First-principles data

Crystal, Case, Functional, Result
gaseous CuF, name: copper monofluoride, ωB97X-D3(BJ), zero-point energy correction 0.037 eV; harmonic vibrational frequency 590 cm^-1
gaseous BaS⁺, "doublet, cation of: barium monosulfide", ωB97X-D3(BJ), zero-point energy correction 0.022 eV; harmonic vibrational frequency 349 cm^-1
gaseous Nb(NEt2)2⁺, "triplet, rearranged, cation of: bis(diethylamido)niobium", ωB97X-D3(BJ), zero-point energy correction 7.616 eV
gaseous HfCp(NH2)⁻, "doublet, anion of: amido(cyclopentadienyl)hafnium", ωB97X-D3(BJ), zero-point energy correction 2.862 eV
gaseous Ta(NtBu)(NH2)2⁻, "singlet, anion of: diamido(tert-butylimido)tantalum", ωB97X-D3(BJ), zero-point energy correction 4.721 eV
gaseous GaMeI, name: iodo(methyl)gallium, ωB97X-D3(BJ), zero-point energy correction 0.981 eV; ω_min (harmonic) 77 cm^-1; highest ν_harm 3180 cm^-1
gaseous InMe2(nBu)⁺, "doublet, cation of: butyldimethylindium", ωB97X-D3(BJ), zero-point energy correction 5.247 eV
gaseous AuMe, name: methylgold, ωB97X-D3(BJ), zero-point energy correction 0.977 eV; ω_min (harmonic) 568 cm^-1; highest ν_harm 3180 cm^-1